crystal & symmetry & case & functional & lowest optical phonon at the zone centre (negative if imaginary) [cm⁻¹] \\
\hline
D022 niobium trialuminide & #139 & biaxially strained by +0.75% in the (001) plane & MACE-MPA-0 (machine-learned potential) & 184.3 \\